Computed values

ordered In$_{0.5}$Ga$_{1.5}$O$_{3}$ [P$\bar{1}$], Va$_\text{O}$, site multiplicity 2, Wyckoff letter i, coordinates 0.24, 0.32, 0.4 by DD-RSH-CAM (remark: further charges may be stable) => transition level above valence band (+2/0) 3.79 eV, transition level below conduction band (+2/0) 1.43 eV
Zr$_{2}$Al$_{4}$C$_{5}$(0001) surface [R$\bar{3}$m], terminated by Al over C by DFT (r2SCAN) => outer atoms move out from slab middle (Al) -0.10 Å
Y$_{2}$ZnS$_{4}$ [Pnma], Zr$_\text{Y}$, 4a site (0, 0, 0), most favorable growth conditions for the defect by r2SCAN with HSE06 band edges => formation energy with Fermi level at valence band top (charge +1) -1.77 eV, formation energy with Fermi level at valence band top (charge 0) 0.67 eV, formation energy with Fermi level at valence band top (charge -1) 3.86 eV, formation energy with Fermi level at valence band top (charge -2) 7.58 eV
hexagonal Li$_{3}$P(0001) surface, terminated by Li over LiP, from the bulk band edges by hybrid DFT (HSE06) => ionization energy 3.30 eV
C$_{6}$H$_{2}$Cl$_{4}$InN$_{2}$S$_{4}$(010) surface [Cmcm], terminated by 2 N over 4 S and 2 Cl, from the bulk band edges by r2SCAN+rVV10 => electron affinity 5.00 eV
CaNbF$_{6}$(100) surface [C2/m], terminated by F over CaNbF$_{4}$ by DFT (r2SCAN) => calculated gap at face 0.33 eV
In$_{x}$Y$_{1-x}$N (x = 0.633) [P6$_{3}$mc], random solid solution by DFT (r2SCAN) => mean nearest neighbour distances (In–N) 2.18 Å, mean nearest neighbour distances (Y–N) 2.26 Å
Nb$_{3}$Se$_{4}$ [P6$_{3}$/m], selenium vacancy (Va$_\text{Se}$) diffusion, path: the easiest that leads in all three directions by r2SCAN on a learned potential's paths => migration barrier in all three directions 2.91 eV
Sc$_{4}$MgRh$_{5}$(001) surface [P4/mmm], terminated by Mg over Rh and, on the other side, terminated by Rh over Sc by DFT (r2SCAN) => mean surface energy 1.72 J/m², mean tensile surface stress averaged over directions 0.1 N/m
Sr$_{2}$TiO(PO$_{4}$)$_{2}$ [Cc], H$_\text{i}$ by hybrid DFT (HSE06) (remark: further charges may be stable) => transition level above valence band (+1/0) 3.53 eV, transition level below conduction band (+1/0) 1.00 eV
CrVO4-type TiPO$_{4}$(010) surface, terminated by P over 2 O and 2 O, from the bulk band edges by r2SCAN+U => electron affinity 2.82 eV
YSc$_{2}$Mg$_{6}$(0001) surface [P6/mmm], terminated by 6 Mg over YSc$_{2}$ by DFT (r2SCAN) => work function 3.81 eV
NbO(AsO4) [P4/n], F on O's site, site 2c at 0.25 0.25 0.73 by hybrid DFT (HSE06) (remark: further charges may be stable) => transition level above valence band (+1/0) 3.83 eV, transition level below conduction band (+1/0) 1.00 eV
LiVCl4 [P-1] by r2SCAN+U+rVV10 => nearest neighbours (V–Cl) 2.33 Å, nearest neighbours (Li–Cl) 2.47 Å
bcc Cr, dilute limit of Rh doping by DFT (r2SCAN) (remark: it replaces Cr) => heat of solution from its element 0.19 eV, heat of solution at saturation 0.49 eV, change of volume 3.7 Å³ per solute atom, solute moment 0.3 μB
GeF$_{2}$(211) surface [Pnma], terminated by a half-occupied layer of F over F by r2SCAN+rVV10 => calculated gap at face 4.37 eV